First-principles data

Within r2SCAN+rVV10, Tl3U3NpS8 (R-3m) is found to have an absolute value of the spin moment μ_S at the U site (SOC included) of 2.20 μ_B, an absolute value of the spin moment μ_S at the Np site (SOC included) of 3.40 μ_B and a total spin moment (SOC included) of 11.51 μB per formula unit.
Within r2SCAN+U, Bi5FeTi3O15 (Cm) is found to have an absolute value of the spin moment μ_S at the Fe site (SOC included) of 3.87 μ_B.
AgMn(IO3)3 (P-1, triclinic) was studied in r2SCAN+rVV10, where its absolute value of the spin moment μ_S at the Mn site (SOC included) equals 4.08 μ_B.
Rb2NpSnSe4 (P2/m, monoclinic) was studied in r2SCAN+rVV10, where its absolute value of the spin moment μ_S at the Np site (SOC included) equals 2.96 μ_B.
NiCoPuO6 (P-31c, trigonal) was studied in r2SCAN+U, where its absolute value of the spin moment μ_S at the Ni site (SOC included) equals 1.68 μ_B, its absolute value of the spin moment μ_S at the Pu site (SOC included) equals 1.15 μ_B and its total spin moment (SOC included) equals 2.94 μB per formula unit.
BaCoCm2O5 (Immm, orthorhombic) was studied in r2SCAN+U, where its absolute value of the spin moment μ_S at the Co site (SOC included) equals 2.47 μ_B and its magnitude of the Cm spin magnetic moment with spin-orbit coupling equals 6.17 μ_B.
Within r2SCAN, Ta6FeSn2 (P-62m, hexagonal) is found to have an absolute value of the spin moment μ_S at the Fe site (SOC included) of 0.69 μ_B.
Within r2SCAN, PbMgPuO6 (P-31c, trigonal) is found to have an absolute value of the spin moment μ_S at the Pu site (SOC included) of 1.11 μ_B.
Within r2SCAN, CeZnTl (P6_3/mmc, hexagonal) is found to have an absolute value of the spin moment μ_S at the Ce site (SOC included) of 1.14 μ_B.
Within r2SCAN+rVV10, Rb2Ag2NpTe4 (C2/m, monoclinic) is found to have an absolute value of the spin moment μ_S at the Np site (SOC included) of 3.18 μ_B.
Within r2SCAN+rVV10, V3WTe7Se (R3m) is found to have an absolute value of the spin moment μ_S at the V site (SOC included) of 1.20 μ_B and a total spin moment (SOC included) of 1.02 μB per formula unit.
Bi2CoMnO6 (C2/c) was studied in r2SCAN+U, where its absolute value of the spin moment μ_S at the Co site (SOC included) equals 2.56 μ_B, its absolute value of the spin moment μ_S at the Mn site (SOC included) equals 2.75 μ_B and its total spin moment (SOC included) equals 5.99 μB per formula unit.
Within r2SCAN, Cr3CoIr4 (I4/mmm, tetragonal) is found to have an absolute value of the spin moment μ_S at the Co site (SOC included) of 1.84 μ_B and an absolute value of the spin moment μ_S at the Ir site (SOC included) of 0.15 μ_B.
Within r2SCAN, K2YbHgF6 (C2, monoclinic) is found to have an absolute value of the spin moment μ_S at the Yb site (SOC included) of 0.76 μ_B, an absolute value of the spin moment μ_S at the Hg site (SOC included) of 0.23 μ_B and a total spin moment (SOC included) of 0.08 μB per formula unit.
Hf2TaCo (P4/mmm, tetragonal) was studied in r2SCAN, where its absolute value of the spin moment μ_S at the Co site (SOC included) equals 1.37 μ_B and its total spin moment (SOC included) equals 0.93 μB per formula unit.
Within r2SCAN+U+rVV10, NiHI3 (P-1, triclinic) is found to have an absolute value of the spin moment μ_S at the Ni site (SOC included) of 1.52 μ_B.
Li3MnPtO6 (C2, monoclinic) was studied in r2SCAN, where its absolute value of the spin moment μ_S at the Mn site (SOC included) equals 2.48 μ_B, its absolute value of the spin moment μ_S at the Pt site (SOC included) equals 0.20 μ_B and its total spin moment (SOC included) equals 2.22 μB per formula unit.
Within r2SCAN, SrAlOsO6 (P312, trigonal) is found to have an absolute value of the spin moment μ_S at the Os site (SOC included) of 0.36 μ_B.
CoSn2F6·6H2O (P-1, triclinic) was studied in r2SCAN+U+rVV10, where its absolute value of the spin moment μ_S at the Co site (SOC included) equals 2.63 μ_B and its total spin moment (SOC included) equals 3.00 μB per formula unit.
La2U2S9 (Pmma, orthorhombic) was studied in r2SCAN, where its absolute value of the spin moment μ_S at the U site (SOC included) equals 1.65 μ_B and its total spin moment (SOC included) equals 3.52 μB per formula unit.
Rb4Ce3BiTe8 (R-3m, rhombohedral) was studied in r2SCAN+rVV10, where its absolute value of the spin moment μ_S at the Ce site (SOC included) equals 1.03 μ_B and its total spin moment (SOC included) equals 2.98 μB per formula unit.
MgPdCm2O6 (P2_1/c, monoclinic) was studied in r2SCAN, where its magnitude of the Cm spin magnetic moment with spin-orbit coupling equals 6.19 μ_B.
Within r2SCAN+U+rVV10, TlAg2MnCl6 (P1) is found to have an absolute value of the spin moment μ_S at the Ag site (SOC included) of 0.21 μ_B, an absolute value of the spin moment μ_S at the Mn site (SOC included) of 4.46 μ_B and a total spin moment (SOC included) of 4.01 μB per formula unit.
Np2TcIr3P4 (P-4m2, tetragonal) was studied in r2SCAN, where its absolute value of the spin moment μ_S at the Np site (SOC included) equals 3.39 μ_B.